Simulation summary

Within r2SCAN+U, ZnFe(PO4)2 (space group P21/m) is found to have a site-projected magnetic moment of Zn of -0.08 Bohr magnetons and a site-projected magnetic moment of Fe of 3.86 Bohr magnetons. Within r2SCAN shifted to the HSE06 gap, Tl₂Cr₂O₇ (space group P1̄, no. 2) is found to have a principal index of refraction at λ = 589 nm with vibration direction 33° from c of 2.28, a real part of the refractive index at 589 nm with the electric field 59° off the b axis of 2.31 and a 589 nm refractive index along an indicatrix axis inclined at 33° to a of 2.49.